Simulation summary

[DD-PBE0 on HSE06 geometries] wurtzite AlN [P63mc], Mg on Al's site next to Y on Al's site, charge 0, spin 1/2, about Cs symmetry, nucleus: Al with 4 N at 1.87 to 1.90 Å, 4.52 Å from the atom with the most spin, mean of 2 alike: net spin on the atom (in its Voronoi cell) = 0.004 electrons
[r2SCAN on HSE06 geometries] 4H-silicon carbide, boron–scandium complex (B_C–Sc_Si), 4H polytype, charge -1, spin 1/2, on the hexagonal site of C and the quasi-cubic site of Si, about Cs symmetry, nucleus: Si with 4 C at 1.88 to 1.89 Å, 3.28 Å from the atom with the most spin: net spin on the atom (in its Voronoi cell) = 0.002 electrons
[r2SCAN on HSE06 geometries] m-hafnium oxide, tungsten–hydrogen complex (W_Hf–H_i), charge -1, spin 1, about C1 symmetry, nucleus: O with 2 Hf at 2.04 to 2.06 Å and 1 W at 2.18 Å, 2.18 Å from the atom with the most spin: net spin on the atom (in its Voronoi cell) = 0.032 electrons
[DD-PBE0 on HSE06 geometries] zinc-blende GaAs [F-43m], Co on Ga's site, charge -1, spin 3/2, about Td symmetry, nucleus: Ga with 4 As at 2.43 to 2.46 Å, 3.98 Å from the atom with the most spin, mean of 12 alike: net spin on the atom (in its Voronoi cell) = 0.013 electrons
[PBEsol on HSE06 geometries] HfZrO4 [Pc], Sc on Hf's site next to W on Hf's site, polar orthorhombic phase, Hf and Zr in alternate (001) planes, charge 0, spin 1/2, about C1 symmetry, nucleus: W with 7 O at 1.94 to 2.23 Å, part of the defect and with the most spin: net spin on the atom (in its Voronoi cell) = 0.675 electrons
[HSE06] GaP (gallium phosphide), tin replacing phosphorus (Sn_P), charge 0, spin 1/2, about C1 symmetry, nucleus: Ga with 3 P at 2.35 to 2.36 Å and 1 Sn at 2.52 Å, 2.52 Å from the atom with the most spin: net spin on the atom (in its Voronoi cell) = 0.004 electrons, net s spin on the atom (in its PAW sphere) = -0.003 electrons, net p spin on the atom (in its PAW sphere) = -0.004 electrons, net d spin on the atom (in its PAW sphere) = 0.006 electrons
[HSE06] Si (silicon), substitutional silver atom (Ag_Si), charge +1, spin 1, about Cs symmetry, nucleus: Si with 4 Si at 2.35 to 2.36 Å, 3.75 Å from the atom with the most spin, mean of 2 alike (remark: the ground state is unsure): net spin on the atom (in its Voronoi cell) = 0.035 electrons, net s spin on the atom (in its PAW sphere) = 0.002 electrons, net p spin on the atom (in its PAW sphere) = 0.014 electrons, net d spin on the atom (in its PAW sphere) = 0.001 electrons
[PBEsol on HSE06 geometries] low quartz (silica), phosphorus–sulfur complex (P_Si–S_O), charge 0, spin 1/2, about C1 symmetry, nucleus: P with 3 O at 1.59 to 1.63 Å and 1 S at 2.23 Å, part of the defect and with the most spin (remark: this charge is never the stable one): net spin on the atom (in its Voronoi cell) = 0.387 electrons
[PBEsol on HSE06 geometries] monoclinic zirconia [P21/c], chlorine–fluorine complex (Cl_O–F_O), charge +1, spin 1/2, on the O site with 3 Zr at a mean 2.09 Å and the O site with 3 Zr at a mean 2.09 Å, about C1 symmetry, nucleus: F with 3 Zr at 2.17 to 2.30 Å, part of the defect, 2.3 Å from the atom with the most spin: net spin on the atom (in its Voronoi cell) = 0.033 electrons
[DD-PBE0 on HSE06 geometries] rutile tin dioxide [P42/mnm], gallium–tantalum complex (Ga_Sn–Ta_Sn), charge +1, spin 1/2, about Cs symmetry, nucleus: Sn with 6 O at 2.06 to 2.07 Å, 4.66 Å from the atom with the most spin: net spin on the atom (in its Voronoi cell) = 0.000 electrons
[r2SCAN on HSE06 geometries] rutile TiO2 [P42/mnm], Mg on Ti's site next to a vacancy of O, charge -1, spin 1/2, about C1 symmetry, nucleus: Ti with 6 O at 1.97 to 2.05 Å, with the most spin: net spin on the atom (in its Voronoi cell) = 0.509 electrons
[r2SCAN on HSE06 geometries] wurtzite GaN [P63mc], Mn on Ga's site next to interstitial H, charge +1, spin 2, about Cs symmetry, nucleus: Mn with 4 N at 1.89 to 2.43 Å, 1 H at 1.94 Å and 2 Ga at 2.72 Å, part of the defect and with the most spin: net spin on the atom (in its Voronoi cell) = 3.587 electrons
[HSE06] hexagonal La2O3 [P-3m1], Hf on La's site next to a vacancy of La, charge -3, spin 1/2, about C1 symmetry, nucleus: La with 7 O at 2.39 to 2.74 Å, 3.88 Å from the atom with the most spin (remark: not fully relaxed; probably depends on the cell's size): net spin on the atom (in its Voronoi cell) = 0.102 electrons, net s spin on the atom (in its PAW sphere) = 0.001 electrons, net p spin on the atom (in its PAW sphere) = 0.004 electrons, net d spin on the atom (in its PAW sphere) = 0.041 electrons, net f spin on the atom (in its PAW sphere) = 0.010 electrons
[HSE06] beta-gallium oxide, fluorine–lithium complex (F_O–Li_Ga), charge +2, spin 3/2, on the Ga site with 4 O at a mean 1.84 Å and the O site with 4 Ga at a mean 2.01 Å, about Cs symmetry, nucleus: Ga with 6 O at 1.93 to 2.06 Å, 4.4 Å from the atom with the most spin, mean of 2 alike (remark: the ground state is unsure): net spin on the atom (in its Voronoi cell) = -0.006 electrons, net s spin on the atom (in its PAW sphere) = -0.003 electrons, net p spin on the atom (in its PAW sphere) = -0.006 electrons
[HSE06] cubic diamond (carbon), magnesium–silicon complex (Mg_C–Si_C), charge -1, spin 1/2, about Cs symmetry, nucleus: Si with 4 C at 1.83 to 1.94 Å and 1 Mg at 2.22 Å, part of the defect, 1.94 Å from the atom with the most spin: net spin on the atom (in its Voronoi cell) = 0.017 electrons, net p spin on the atom (in its PAW sphere) = 0.003 electrons, net d spin on the atom (in its PAW sphere) = 0.007 electrons
[r2SCAN on HSE06 geometries] corundum (alumina), carbon–magnesium complex (C_Al–Mg_Al), charge +3, spin 3/2, about C1 symmetry, nucleus: C with 3 O at 1.28 to 1.31 Å, part of the defect, 2.8 Å from the atom with the most spin (remark: the ground state is unsure): net spin on the atom (in its Voronoi cell) = 0.005 electrons
[r2SCAN on HSE06 geometries] rutile germanium dioxide, platinum replacing germanium (Pt_Ge), charge +1, spin 1/2, about D2h symmetry, nucleus: O with 1 Pt at 1.91 Å and 2 Ge at 1.92 Å, 1.91 Å from the atom with the most spin, mean of 2 alike: net spin on the atom (in its Voronoi cell) = 0.133 electrons
[r2SCAN on HSE06 geometries] zircon-type hafnium silicate, silicon–silicon complex (Si_Hf–Si_Hf), charge +1, spin 1/2, about C1 symmetry, nucleus: Hf with 8 O at 2.07 to 2.30 Å, 4.23 Å from the atom with the most spin: net spin on the atom (in its Voronoi cell) = 0.000 electrons
[DD-PBE0 on HSE06 geometries] β-Si3N4 [P63/m], Ir on Si's site, charge -2, spin 1/2, about C1 symmetry, nucleus: Si with 4 N at 1.63 to 1.75 Å, 3.16 Å from the atom with the most spin (remark: the ground state is unsure): net spin on the atom (in its Voronoi cell) = 0.006 electrons